formula, symmetry, case, functional, result
Co2PdTa4Se12, C2/m, "(20-1) surface, no spin", r2SCAN+rVV10, WF 5.3 eV
HgAs2O6, No. 162, -, r2SCAN+rVV10, magnetic moment per atom 0.0 Bohr magnetons per atom